DFT results

1. clean AlAs(110) slab, reaction PH2C(CH3)3(g) → PHC(CH3)3* + H* (dissociative adsorption; PHC(CH3)3 goes to the Al atom and H to the As atom) at two bonded surface atoms (bare Al and bare As), 1.36 nm² surface cell: r²SCAN+rVV10 (remark: charges from the smooth valence density) net Bader charge on the gas-derived atoms at the transition state -0.45 e, q_Bader of the atoms that came from the gas, with the products adsorbed -0.84 e
2. α-cristobalite SiO₂(101) surface with 4.9 single silanols/nm², etch step (*CH2)2(*O)SiF + H2O(g) → (*CH2)2SiF(OH) + *OH (H2O breaking the Si-O back bond; CH2 in place of two of the site's O neighbours), 1.63 nm² supercell: r²SCAN+rVV10 (remark: charges from the smooth valence density) net Bader charge on the atoms originating from the gas at the transition state -0.07 e, Σq_Bader (gas-derived atoms, products adsorbed) -0.14 e